Calculated properties

| Formula | Symmetry | System | Theory | Remark | Emission linewidth at 300 K for hole capture by the +1 charge state [eV] |
|---|---|---|---|---|---|
| CaSc2O4 | Cmcm | O vacancy, site 4c at 0 0.45 0.25 | r2SCAN with HSE06 band edges | further charges may be stable | 0.59 |